With r2SCAN, we obtain for cleavage fracture on (210) planes in NiAl (#221) (cut between atomic planes 0.64 Å apart, with Ni outermost on one side and Al on the other) (remark: r2SCAN probably overstates the clean faces' magnetism) a maximum local magnetic moment at large rigid separation of 0.35 Bohr magnetons.
With RPBE on rescaled r2SCAN geometries, we obtain for a freestanding 0.72-nm-thick (0001)-oriented thin film of TaN (#187) (5 atomic layers, both faces Ta-terminated, with 6.7 H atoms/nm² adsorbed in an ordered layer on the top face) (remark: functionals differ widely on its moments) a maximum magnetic moment per atomic site of 0.00 Bohr magnetons.
Calculations on a freestanding 1.75-nm-thick (100)-oriented thin film of CoSi (#198) (32 atomic layers, both faces Co/Si-terminated and cut 0.87 Å above the next Co/Si layer, with 5.2 H atoms/nm² adsorbed in an ordered layer on the top face) with RPBE on rescaled r2SCAN geometries (remark: functionals differ widely on its moments) yield a maximum magnetic moment per atomic site of 0.80 Bohr magnetons, a minimum atomic magnetic moment m_min (negative when opposite to the largest moment) of -0.06 Bohr magnetons and a sum of local magnetic moments per 33-atom cell of 1.27 Bohr magnetons.
Calculations on a free-standing 0.46 nm thick (0001) film of Ti (P63/mmc) (2 atomic layers) with PBEsol on rescaled r2SCAN geometries yield a maximum magnetic moment per atomic site of 0.51 Bohr magnetons, a minimum atomic magnetic moment m_min (negative when opposite to the largest moment) of -0.51 Bohr magnetons and a sum of local magnetic moments per 2-atom cell of 0.00 Bohr magnetons.
Calculations on a free-standing 0.92 nm diameter [110] nanowire of Nb3Al (Pm-3n) (28 atoms per repeat, as Al7Nb21) with PBEsol on rescaled r2SCAN geometries (remark: functionals differ widely on its moments) yield a maximum magnetic moment per atomic site of 0.00 Bohr magnetons.
With r2SCAN, we obtain for a free-standing 1.48 nm thick (0001) film of VSi2 (P6222) (7 atomic layers) (remark: magnetic here, unlike the bulk, perhaps spuriously) a maximum magnetic moment per atomic site of 1.39 Bohr magnetons, a minimum atomic magnetic moment m_min (negative when opposite to the largest moment) of -0.02 Bohr magnetons and a sum of local magnetic moments per 21-atom cell of 3.58 Bohr magnetons.
With r2SCAN, we obtain for a free-standing 0.64 nm diameter [001] nanowire of Ni2Si (Pnma) (21 atoms per repeat, as Ni14Si7) (remark: magnetic here, unlike the bulk, perhaps spuriously; functionals differ widely on its moments; another spin state competes; another spin state is nearly tied, and may conduct very differently) a maximum magnetic moment per atomic site of 0.21 Bohr magnetons, a minimum atomic magnetic moment m_min (negative when opposite to the largest moment) of -0.16 Bohr magnetons and a sum of local magnetic moments per 21-atom cell of 0.24 Bohr magnetons.
Calculations on an unsupported Ø 1.49 nm nanowire with [101̄0] axial orientation, made of WC (#187) (84 atoms per repeat, as W42C42) with PBEsol on rescaled r2SCAN geometries (remark: functionals differ widely on its moments) yield a maximum magnetic moment per atomic site of 0.00 Bohr magnetons.
With RPBE on rescaled r2SCAN geometries, we obtain for a free-standing 0.77 nm thick (010) film of RhSi (Pnma) (5 atomic layers) (remark: functionals differ widely on its moments) a maximum magnetic moment per atomic site of 0.00 Bohr magnetons.
With r2SCAN, we obtain for cleavage fracture on (111) planes in GaP (#216) (cut between atomic planes 2.36 Å apart, with Ga outermost on one side and P on the other) (remark: may depend on the slab's thickness) a maximum local magnetic moment at large rigid separation of 0.16 Bohr magnetons.
Calculations on a freestanding 1.78-nm-thick (101̄0)-oriented thin film of Ta₂N (#164) (20 atomic layers, both faces Ta-terminated and cut 0.89 Å above the next Ta layer) with PBEsol on rescaled r2SCAN geometries (remark: functionals differ widely on its moments) yield a maximum magnetic moment per atomic site of 0.00 Bohr magnetons.
With r2SCAN on rescaled PBEsol geometries, we obtain for a freestanding 1.19-nm-thick (0001)-oriented thin film of Co (#194) (6 atomic layers, with 9.6 H atoms/nm² adsorbed in an ordered layer on the top face) a maximum magnetic moment per atomic site of 1.93 Bohr magnetons, a minimum atomic magnetic moment m_min (negative when opposite to the largest moment) of -0.01 Bohr magnetons and a sum of local magnetic moments per 13-atom cell of 21.98 Bohr magnetons.
With r2SCAN, we obtain for an unsupported Ø 1.06 nm nanowire with [001] axial orientation, made of Al₃Ti (#139) (D022 structure, 48 atoms per repeat, as Al36Ti12) (remark: partly reconstructed from the ideal cut; magnetic here, unlike the bulk, perhaps spuriously; functionals differ widely on its moments; another spin state competes) a maximum magnetic moment per atomic site of 1.07 Bohr magnetons, a minimum atomic magnetic moment m_min (negative when opposite to the largest moment) of -0.93 Bohr magnetons and a sum of local magnetic moments per 48-atom cell of 1.72 Bohr magnetons.
Calculations on cleavage fracture on (211) planes in Nb (#229) (cut between atomic planes 1.35 Å apart) with r2SCAN (remark: r2SCAN probably overstates the clean faces' magnetism) yield a largest local moment μ_max for a cleavage gap opened by 2.6 Å without relaxation of 0.43 Bohr magnetons, a largest local moment μ_max for a cleavage gap opened by 3.6 Å without relaxation of 0.51 Bohr magnetons and a maximum local magnetic moment at large rigid separation of 0.52 Bohr magnetons.